Simulation summary

When one N2 molecule in amorphous Si42C10O64 cell representing H-free SiOC with 9 at.% C (at the bottleneck of one simulation cell, within a ring of 9 Si and 9 O, centered 2.44 Å from the nearest atom of the unperturbed glass, shortest contact N···O 2.56 Å) is calculated with r2SCAN+rVV10 (remark: not checked against measurements; the glass is a bond-switching model; for the intact gas, which may also react with the glass), the barrier to permeation (highest point of the easiest path through the glass, relative to the free gas) is 0.31 eV, the barrier to diffusion (highest point of the easiest path through the glass, relative to the lowest site) is 0.60 eV and the zero-point correction to the barrier to permeation is 0.05 eV.
When dissociation of adsorbed Ru(C6H6) into Ru* and C6H6* on Ru(10-15) is calculated with harmonic transition-state theory on optB88-vdW//rev-vdW-DF2 (remark: the same calculation in rev-vdW-DF2 missed its lab check on barriers), the log10 of the forward rate constant in s⁻¹ (200 °C) is 3.6, the log10 of the forward rate constant in s⁻¹ (300 °C) is 5.2, the log10 of the forward rate constant in s⁻¹ (400 °C) is 6.2 and the log10 of the backward rate constant in s⁻¹ (300 °C, per site at unit coverages) is 6.7.
When the reaction RhCp(CO)2* + O* → Rh(CO)2* + cyclo[CH(O)CHCHCHCH]* on Rh(111) precovered with 10.2 O per nm² (1.57 nm² surface supercell) is calculated with harmonic transition-state theory on r2SCAN+rVV10//rev-vdW-DF2 (remark: the same calculation in rev-vdW-DF2 missed its lab check on clean surfaces' barriers; the barrier may be far too high, as the path may not begin at the reactant's lowest pose; the layer rearranges into a higher form than its reference, and a lower one may exist; the barrier may be too low, as DFT didn't follow the whole path; only an estimate, as no saddle converged; the slab's lower magnetic state isn't used; may be too fast, as any rise to the separated fragments isn't counted), the log10 of the forward rate constant in s⁻¹ (200 °C, per site at unit coverages) is -22.3, the log10 of the forward rate constant in s⁻¹ (300 °C, per site at unit coverages) is -15.9 and the log10 of the forward rate constant in s⁻¹ (400 °C, per site at unit coverages) is -11.4.
We ran BEEF-vdW on rescaled rev-vdW-DF2 geometries on Si-terminated Mo3Si(110) with one Mo atom 2.4 Å below the surface replaced by W (remark: the same calculation in rev-vdW-DF2 missed its lab check on pure metals) and found that its substitution energy (W taken from solid W, Mo returned to solid Mo) is 0.31 eV and its segregation energy (from the like site 4.1 Å deep, negative if this site is favored) is -0.05 eV.
We ran rev-vdW-DF2 on the band of the antisymmetric Mo-O stretch of O bonded to three Mo (the lower in wavenumber of 2 such; 8 modes per cell) on Mo(110), with half a layer of O in threefold hollows (2×1) (1.1 nm² cell) and found that its mean length of the stretching bonds is 2.052 Å.
We ran r²SCAN on w-Ga0.75Sc0.25N with mutually compensating cation and nitrogen vacancies (2.08% and 2.08% of the respective sublattices) (fully relaxed, one Ga35Sc12N47 SQS, uniform switching through the layered hexagonal (P6_3/mmc) structure) (remark: the same calculation in r2SCAN+rVV10 missed its lab check; real films switch at far lower fields) and found that its intrinsic coercive field from the path's steepest slope (forward) is 28.0 MV/cm and its intrinsic coercive field from the path's steepest slope (backward) is 25.7 MV/cm.
We ran GGA-PBEsol on interstitial phosphorus diffusion in Ge (path: the lowest for long-range travel, charge +1) (remark: a rival form or path lies close; the same calculation in r2SCAN missed its lab check) and found that its migration volume (positive if pressure raises the barrier) is -2.7 Å³, its slope of the migration barrier with tensile biaxial strain in the (001) plane (minimum over orientations) is -35 meV/%, its slope of the migration barrier with tensile biaxial strain in the (001) plane (maximum over orientations) is 73 meV/%, its slope of the migration barrier with tensile strain under uniaxial stress along [110] (minimum over orientations) is -50 meV/% and its slope of the migration barrier with tensile strain under uniaxial stress along [110] (maximum over orientations) is 76 meV/%.
We ran PBEsol ΔSCF on r2SCAN+rVV10 geometries on a C atom (in C5HF6O2; bonded to O and 2 C; one of 2 alike) of reacted hexafluoroacetylacetone (enol) (split into C5HF6O2 (on Ti) and H (on O)) on TiO2(101) (anatase, clean surface) (adsorbed at an areal density of 0.86/nm²) (remark: its lab check passed, but had no case like this; other products may be lower; less sure, as electrons probably drifted into a level that the hole pulls down) and found that its core-level C 1s binding energy (from the vacuum level of the adsorbate-free surface, calibrated to one measured line) is 292.77 eV.
We ran r2SCAN on r2SCAN+rVV10 geometries on the reaction Si-C + H2 → Si-H + H-C of one molecule with one Si-C bond in amorphous hydrogenated silicon carbide (a-SiC:H) containing 42 at.% hydrogen (Si40C44H60 model) (at one 2.1 Å bond picked for a low product, with the attacked Si bonded to 4 C, and the leaving C to 4 Si at angles of 98°, 109° and 128° to the bond) (remark: the same calculation in r2SCAN+rVV10 missed its lab check on reaction energies; the glass is a bond-switching model) and found that its reaction energy (from the free gas and the empty glass, negative if favourable) is -0.78 eV.
When a Si atom (bonded to 2 Cl, and to O of the surface) of intact adsorbed SiCl2 on hydroxylated α-cristobalite SiO2(101) (single silanols, 4.9 OH/nm²) (adsorbed at an areal density of 0.61/nm²) is calculated with r2SCAN ΔSCF on r2SCAN+rVV10 geometries (remark: its lab check passed, but had no case like this; at best metastable, as a reacted form is lower), the core-level Si 2p3/2 binding energy (from the vacuum level of the adsorbate-free surface, calibrated to one measured line) is 107.82 eV, the core-level Si 2p3/2 binding-energy shift (relative to the substrate's own line) is -0.83 eV, the initial-state part of the Si 2p3/2 shift (relative to the substrate's own line) is -0.59 eV and the final-state (screening) part of the Si 2p3/2 shift (relative to the substrate's own line) is -0.24 eV.
We ran HSE06 (relaxed in HSE06) on one added water molecule (whole or as two hydroxyls) in amorphous In-Zn oxide (In:Zn = 1:5) (mean over sites beside voids) (remark: a learned potential made the glass; not checked against measurements, and a related check on crystals missed) and found that its energy as two hydroxyls less that as the whole molecule is -0.92 eV.
When wurtzite GaN co-doped with Mg (16.7% of cation sites) and Zr (16.7% of cation sites) ((0001) thin film under -2% biaxial strain, one quasirandom Ga32Mg8Zr8N48 supercell) is calculated with HSE06 on r2SCAN+rVV10 geometries (remark: this method missed its lab check), the theoretical band gap (counting any defect levels) is 2.96 eV.